crystal & space group & system & method & a-axis drift mobility (300 K) [cm²/Vs] & drift mobility along the c axis at 300 K [cm²/Vs] \\
\hline
MgZnSe₂ & P4̄m2, no. 115 & valence-band holes & PBEsol on HSE06 bands + SOC & 35 & 33 \\